Computed values

crystal  symmetry  system  method  surface energy σ [J m-2]
AgH₃NBr  P2₁/m  (010) face, 14.8 Å film  r2SCAN  0.13
Ta₄WC₅  C2/m  (100) face, 13.5 Å film  MACE-MPA-0 (machine-learned potential)  2.85